Within rVV10, a freestanding sheet of Zr₂Pt₃Se₁₀ (space group C2/m) (1 layer) is found to have an electron affinity of 4.78 eV.

Within GGA-PBEsol, a (010) slab of Rb₂HOBr (space group P2₁/m) (6.6 Å film) is found to have an electron affinity of 1.44 eV.

Within HSE12s, a (100) slab of Ag₂AlBO₄ (space group I4̄) (4.8 Å film) is found to have an electron affinity of 2.70 eV.

Pb substituting for Ga in a sheet of InGaSSe (1 in 9) was studied in HSE (remark: doubtful), where its electron affinity equals 5.04 eV.

Within HSE, a (010) slab of ordered Cd₀.₅Zn₀.₅O (space group Pna2₁) (6.9 Å film) is found to have an electron affinity of 4.32 eV.

Within DFT-LDA, the (010) surface of Sc3NO3 (space group P21/m) (6.3 Å film) is found to have an electron affinity of 2.62 eV.

Within optPBE-vdW, a freestanding sheet of ordered PtS₁.₅Se₀.₅ is found to have an electron affinity of 4.69 eV.

A (110) slab of Cs₃IrH₆ (space group Fm3̄m) (9.5 Å film) was studied in HISS+SOC, where its electron affinity equals 1.46 eV.

The (110) surface of InGaSb2 (space group Pmc21) (11.6 Å film) was studied in r2SCAN-L, where its electron affinity equals 3.88 eV.

Within PBEsol+D3, a (010) slab of CuGa₂AsSe₂ (space group Cmc2₁) (6.8 Å film) is found to have an electron affinity of 4.12 eV.

Within TM, the (010) surface of CaBiO3 (space group P21/c) (12.0 Å film) is found to have an electron affinity of 3.34 eV.

Within GGA-PBEsol, a (100) slab of CaNi₂O₅ (space group Pmmn) (5.4 Å film) is found to have an electron affinity of 4.34 eV.

Within optB86b-vdW, a (001) slab of RbSb (space group P2₁2₁2₁) (19.1 Å film) is found to have an electron affinity of 1.68 eV.

The (100) surface of GeO2 (space group Pnma) (9.7 Å film) was studied in TASK, where its electron affinity equals 2.94 eV.

A (010) slab of RbBeCl₃ (space group Cmc2₁) (20.6 Å film) was studied in DFT-LDA, where its electron affinity equals 2.20 eV.

A (110)-oriented slab of Ba₂AuP (about 8 Å thick (on the ordered crystal's own axes), with Sb for the outermost P) was studied in GGA-PBEsol, where its electron affinity equals 3.01 eV.

A (010) slab of Cs₂CaClI₃ (space group Immm) (6.0 Å film) was studied in SG4, where its electron affinity equals 1.49 eV.

Within r²SCAN, a (100) slab of Cs₂ZrCl₄Br₂ (space group C2/m) (12.8 Å film) is found to have an electron affinity of 2.74 eV.

A (101̄0) slab of cesium chlorostannate (space group P3̄m1) (12.5 Å film) was studied in DFT-LDA, where its electron affinity equals 3.67 eV.

A freestanding sheet of WMoSSe₃ (space group Pm) (2 layers) was studied in DFT-LDA (remark: doubtful), where its electron affinity equals 4.58 eV.

A (100) slab of Sr₂HfS₄ (space group Pbam) (7.3 Å film) was studied in HSE, where its electron affinity equals 3.16 eV.

A (112̄0) slab of InAl₂PSb₂ (space group P3m1) (10.7 Å film) was studied in r²SCAN, where its electron affinity equals 4.12 eV.

A freestanding sheet of Mg₂MnCl₆ (space group C2/m) (1 layer) was studied in vdW-DF-C09, where its electron affinity equals 4.46 eV.

A (010) slab of Be₂ZnSe₃ (space group Cc) (11.3 Å film) was studied in optB86b-vdW, where its electron affinity equals 3.31 eV.